o-HfO2 (Pca2_1, no. 29), Cr diffusing interstitially, path: the lowest for long-range travel along one line, charge +3 by HSE06 (remark: not checked against measurements) => migration barrier 3.57 eV, migration volume (positive if pressure raises the barrier) -3.9 Å³
Hf adatom on (101)-oriented D022 Al3Hf with an outermost layer of Al, most stable termination, unreconstructed by RPBE (remark: the same calculation in r2SCAN missed its lab check on pure metals' adatoms; its lowest form is Hf on Al's site plus Al adatom; a lower path may exist) => migration barrier (across [010]) 1.30 eV, activation energy of diffusion, formation plus migration (across [010], stoichiometric crystal at 300 °C) 2.64 eV, saddle-point energy relative to the unreconstructed defect (across [010]) 0.81 eV